Calculated properties

Compound, Symmetry, Case, Functional, Remark, Result
aluminum nitride, -, "(Y_Al + Be_Al) complex, charge 0, spin 1/2, about C1 symmetry, nucleus: Al with 4 N at 1.85 to 1.92 Å, 1.92 Å from the atom with the most spin", HSE06 hybrid DFT, -, quadrupole coupling eQVzz/h of ²⁷Al -5.80 MHz; field-gradient asymmetry η 0.72; net spin on the atom (in its Voronoi cell) -0.003 electrons; net s spin on the atom (in its PAW sphere) -0.003 electrons; net p spin on the atom (in its PAW sphere) -0.005 electrons; net d spin on the atom (in its PAW sphere) 0.003 electrons
low-cristobalite SiO2(101) with 4.9 single silanol groups per square nanometre, -, "reaction O-Ni(acac)* + H2O → O-Ni(OH)* + Hacac (co-reactant's ligand exchange; following O-H* + Ni(acac)2 → O-Ni(acac)* + Hacac; the grafted Ni is bonded to one O and one OH of the surface), surface supercell of 1.63 nm²", r2SCAN+rVV10, -, zero-point correction to the adsorption energy before reaction 0.11 eV; zero-point correction to the reaction energy (from the separated reactants to the separated products) 0.05 eV
bixbyite indium(III) oxide, Ia-3, "(V_In + N_O) complex, In site type: 6 × O at mean 2.19 Å, spin polarization 1 μB at q = +1 and 2 μB at q = 0, metastable minimum used for q = +1", HSE06 hybrid DFT, one charge is never the lowest (negative U); such values missed their lab check, "relaxation energy (charge +1, from the geometry of charge 0) 1.37 eV; Huang Rhys factor (charge +1, from the geometry of charge 0) 50; effective phonon energy (charge +1, along the +1/0 configuration coordinate) 24 meV; effective phonon energy (charge 0, along the +1/0 configuration coordinate) 27 meV"
intermediate in the aqueous cleavage of the Si-N bond of SiF3-NHSiH3 (a cluster model of silicon nitride) by OH⁻, -, "no further explicit waters, etchant at 1 mol/L, associative path; at this point: adduct", B3LYP-D4/C-PCM, -, Si-N distance (bond to the leaving group) 1.728 Å; Si-O distance (new bond) 1.678 Å; angle between the new bond and the bond to the leaving group 125 degrees
amorphous In-Ga-Zn-O (In:Ga:Zn = 1:4:1), -, "Ga atom (bonded to 4 O; 3.32 Å from the defect) at interstitial H (charge -1; as a hydroxyl; nearest metals Zn at 2.7 Å, In at 2.7 Å, In at 3.1 Å, Zn at 3.2 Å and Ga at 3.3 Å)", HSE06 on r2SCAN geometries, "such values missed their lab check; a learned potential made the glass; metals trap two of the electrons, and in HSE06 such forms are almost never as stable as charge +1", quadrupole coupling C_Q of ⁷¹Ga 23.4 MHz
Si–Br bond-breaking reaction of SiH3-Br with HF in water, -, "3 additional explicit H₂O, etchant at 1 mol L⁻¹, associative reaction path", DLPNO-CCSD(T)/CBS//B3LYP-D4 plus ωB97M-V/SMD solvation, "this method missed its lab check; no saddle was found, so a constrained structure stands in for it", "Gibbs energy of the second transition state relative to the separated reactants (Si-Br breaks, 25 °C) 2.0 kJ/mol"
Ni2Al3, P-3m1, "In migration by the vacancy mechanism, starting from In on Ni's site and a vacancy of Ni, whose lowest pair has In moved to Al's site", r2SCAN meta-GGA, -, magnetic moment of In (at the transition state) 0 μB; relaxation volume (at the transition state) 17.1 Å³; shortest In-Ni distance (at the transition state) 2.71 Å; shortest In-Al distance (at the transition state) 2.73 Å
SiO2 on the (001) surface of Si0.5Ge0.5 constrained in plane to the silicon lattice, -, "Si atom (bonded to 1 O at 1.66 Å, 2 Si at 2.36 to 2.61 Å and 1 Ge at 2.40 Å; 1.4 Å from the defect's centre; 0.8 Å into the Si0.5Ge0.5 from the interface) at an O vacancy (charge 0; 0.4 Å into the Si0.5Ge0.5 from the interface) in a stack", HSE06 hybrid DFT, one small model of the interface; the alloy is an ordered stand-in, intrinsic-atomic-orbital (IAO) charge of Si (ground state) 0.58 e
wurtzite Al0.67Sc0.33N(0001) thin-film capacitor with its top and bottom Mo(110) electrodes shorted together, -, "8 cation planes thick, ordered alloy with zigzag chains of the rarer cation, bcc Mo strained to fit the film, abrupt single-domain model, with 1/3 N added for each outermost cation at its top interface, polarized away from the top interface", TASK on r2SCAN+rVV10 geometries, the same calculation in HSE06 missed its lab check; an electrode reconstructed, electron barrier (interface that the polarization points away from) 1.54 eV; electron barrier (interface that the polarization points toward) 1.78 eV; hole barrier (interface that the polarization points away from) 2.43 eV; hole barrier (interface that the polarization points toward) 2.18 eV
gas-phase insertion reaction of SiHCl with RhH(CO)4 giving Rh(SiH2Cl)(CO)4, -, -, PW6B95-D3(BJ)//ωB97X-D3(BJ), the same calculation in ωB97M-V missed its lab check on transition metals' reaction enthalpies, reaction enthalpy at 298 K -236.7 kJ/mol
HZO, Pc, "(Ta_Hf + Al_Zr) complex, polar orthorhombic phase, Hf and Zr in alternate (001) planes, charge +1, spin 1/2, about C1 symmetry, nucleus: Zr with 7 O at 2.04 to 2.48 Å, 2.48 Å from the atom with the most spin", DD-PBE0 on HSE06 geometries, "a lower, rearranged state exists", net spin on the atom (in its Voronoi cell) -0.006 electrons
orthorhombic-phase Hf0.5Zr0.5O2 layer contacted on both sides by tungsten (001), -, "La on Hf's site (2.4 Å into the orthorhombic Hf0.5Zr0.5O2 from the electrode's outer plane that the polarization points towards; nearest its centre are La at 0.0 Å, O at 2.4 Å and O at 2.4 Å) in a stack", PBEsol on r2SCAN geometries, atoms' shifts narrowly missed their lab check; one small model of the interface, initial-state W 4f binding-energy shift caused by the defect (one atom 3.4 Å from the defect's centre) -0.17 eV; initial-state Zr 3d binding-energy shift caused by the defect (mean over 2 atoms 3.6 Å from the defect's centre) -0.07 eV; initial-state W 4f binding-energy shift caused by the defect (one atom 3.6 Å from the defect's centre) 0.05 eV; initial-state Hf 4f binding-energy shift caused by the defect (one atom 3.7 Å from the defect's centre) -0.09 eV; initial-state Zr 3d binding-energy shift caused by the defect (one atom 3.7 Å from the defect's centre) -0.18 eV; initial-state O 1s binding-energy shift caused by the defect (one atom 3.7 Å from the defect's centre) 0.14 eV
ruthenium, P6_3/mmc, "cleavage fracture along a (0001) sheet of H_i defects, H coverage 7.9 atoms nm⁻² or 1 per 2 primitive 1×1 cells, no net cell charge, cleavage through a 2.13 Å interlayer gap", RPBE on rescaled r2SCAN geometries, -, "change in the relaxed work of separation per H atom (its segregation energy from the crystal to the new surface, negative if it embrittles) -0.91 eV; relative change in the relaxed work of separation (from the pure crystal's) -23.1 %"
reaction Rh(EtCp)(cod)* → Rh(cod)* + (EtCp)* on Rh(211) precovered with 11.2 H per nm², -, "1.78 nm² cell, cod: 1,5-cyclooctadiene", rev-vdW-DF2, "this method missed its lab check on clean surfaces' barriers; an adsorbate's ring lies on the surface, and has nearly left its metal", activation barrier from the adsorbed reactant 0.24 eV
Ga-Zn-O in the amorphous phase (Ga:Zn at. ratio 1:5), -, "Zn atom (bonded to 4 O; 3.23 Å from the defect) at interstitial H (charge +1; as a hydroxyl; nearest metals Zn at 2.5 Å, Zn at 2.5 Å, Zn at 2.6 Å, Zn at 2.8 Å and Zn at 2.9 Å)", HSE06 on r2SCAN geometries, such values missed their lab check; a learned potential made the glass; includes a lasting rearrangement of the glass, quadrupole coupling C_Q of ⁶⁷Zn -15.1 MHz
"bare diamond(100), with symmetric dimers (2×1)", -, "Cl atom (in Cl3Si; bonded to Si; one of 3 alike) of reacted SiCl4 (split into Cl3Si (on C) and Cl (on C)), coverage 0.99 per nm²", r2SCAN ΔSCF on r2SCAN+rVV10 geometries, not checked against measurements; other products may be lower, core-level Cl 2p3/2 binding-energy shift (relative to Cl bonded to Si in gaseous SiCl4) -1.46 eV; initial-state part of the Cl 2p3/2 shift (relative to Cl bonded to Si in gaseous SiCl4) 0.13 eV; final-state (screening) part of the Cl 2p3/2 shift (relative to Cl bonded to Si in gaseous SiCl4) -1.59 eV